First-principles data

* rhombohedral HgScBr3 (No. 148): r2SCAN+rVV10 me* (DOS) 9.1 m0, Nc at 300 K 6.9e+20 cm^-3, energy offset of the second conduction band from the first 0.01 eV, hole mass 0.93 m0, density of states effective mass of holes 1.3 m0, effective valence band density of states (300 K) 3.9e+19 cm^-3
* monoclinic AgSiTeO6 (No. 15): DFT-r2SCAN me* (DOS) 8.8 m0, Nc at 300 K 6.5e+20 cm^-3, energy distance to the next-lowest conduction band with the same spin orientation 0.00 eV, hole mass 2.2 m0, density of states effective mass of holes 3.3 m0, effective valence band density of states (300 K) 1.5e+20 cm^-3
* tetragonal Na5Tm4Si4O16F (No. 82): DFT-r2SCAN me* (DOS) 0.49 m0, Nc at 300 K 8.7e+18 cm^-3, energy offset of the second conduction band from the first 1.16 eV, hole mass 9.0 m0, density of states effective mass of holes 12 m0, effective valence band density of states (300 K) 1e+21 cm^-3
* monoclinic Ag2Co2GeO6 (No. 12): r2SCAN+U me* (DOS) 0.42 m0, Nc at 300 K 6.9e+18 cm^-3, energy offset of the second conduction band from the first 1.10 eV, hole mass 2.3 m0, density of states effective mass of holes 7.0 m0, effective valence band density of states (300 K) 4.6e+20 cm^-3
* trigonal K2Ca2Si2O7 (No. 162): DFT-r2SCAN me* (DOS) 0.45 m0, Nc at 300 K 7.5e+18 cm^-3, energy offset of the second conduction band from the first 1.29 eV, hole mass 4.6 m0, density of states effective mass of holes 9.9 m0, effective valence band density of states (300 K) 7.8e+20 cm^-3
* monoclinic MnSbTe2I (No. 12): r2SCAN+rVV10 me* (DOS) 0.65 m0, Nc at 300 K 1.3e+19 cm^-3, energy distance to the next-lowest conduction band with the same spin orientation 0.01 eV, hole mass 1.2 m0, density of states effective mass of holes 3.6 m0, effective valence band density of states (300 K) 1.7e+20 cm^-3
* Tl2HgCl4 (Pbam): r2SCAN+rVV10 me* (DOS) 1.3 m0, Nc at 300 K 3.5e+19 cm^-3, energy offset of the second conduction band from the first 0.27 eV, hole mass 1.3 m0, density of states effective mass of holes 1.4 m0, effective valence band density of states (300 K) 4.1e+19 cm^-3
* TlCuHfS3 (Cmcm): DFT-r2SCAN me* (DOS) 1.2 m0, Nc at 300 K 3.3e+19 cm^-3, energy offset of the second conduction band from the first 0.02 eV, hole mass 0.76 m0, density of states effective mass of holes 1.9 m0, effective valence band density of states (300 K) 6.7e+19 cm^-3